DFT results

Calculations on monoclinic GaAl2N2As (space group P2_1) with GGA-PBEsol yield an incompressibility of 139 GPa.

Calculations on tetragonal NbZn2Ga (space group P4/mmm) with GGA-PBEsol yield an incompressibility of 143 GPa.

With PET-OMAD-S (machine-learned potential), we obtain for tetragonal NbW3 (space group P4/mmm) an incompressibility of 258 GPa.

With GGA-PBEsol, we obtain for Mo5Pt3 (space group Cmmm) an incompressibility of 296 GPa.

With PET-MAD-S 1.6 (machine-learned potential), we obtain for orthorhombic Ca2Ag3Au3Ga4 (space group Imm2) an incompressibility of 79 GPa.

With GGA-PBEsol, we obtain for Pt5ZnSe (space group P4/mmm) an incompressibility of 193 GPa.

Calculations on cubic PdSn2 (space group Fm-3m) with GGA-PBEsol yield an incompressibility of 94 GPa.

Calculations on tetragonal ordered PtSe0.75S0.25 (space group I-42m) with PET-OMAD-S (machine-learned potential) yield an incompressibility of 109 GPa.

With GGA-PBEsol, we obtain for orthorhombic W6PbGe2P3 (space group Cmm2) an incompressibility of 175 GPa.

With GGA-PBEsol, we obtain for tetragonal Sc2HfMn (space group P4/mmm) an incompressibility of 79 GPa.

With MACE-MPA-0 (machine-learned potential), we obtain for CrMoSi4C6 (space group P3m1) an incompressibility of 165 GPa.

With PET-OMat-S (machine-learned potential), we obtain for trigonal HfNbRuN3 (space group P312) an incompressibility of 265 GPa.

With vdW-DF-C09, we obtain for tetragonal LiLa2AuO2Se2 (space group P-4m2) an incompressibility of 75 GPa.

Calculations on Ta2Ni2Sn (space group Cmmm) with HISS yield an incompressibility of 197 GPa.

With PET-OMat-S (machine-learned potential), we obtain for MgNiP (space group P4/nmm) an incompressibility of 106 GPa.

Calculations on CrFeB2 (space group Amm2) with GGA-PBEsol yield an incompressibility of 295 GPa.